First-principles data

1. LaAl2Si2 (P-3m1), +1% biaxial strain in the (0001) plane: PBEsol+D3 DOS near EF (about ±0.2 eV) 0.380 states/eV per atom, energy difference ΔE with respect to the unstrained lattice 1.630 meV per atom, average in-plane stress (tensile positive) 1.231 GPa
2. C₃PbSi₃Sn (Pm), -1% biaxial strain in the (001) plane: r²SCAN DOS near EF (about ±0.2 eV) 0.291 states/eV per atom, energy difference ΔE with respect to the unstrained lattice 2.618 meV per atom, average in-plane stress (tensile positive) -2.602 GPa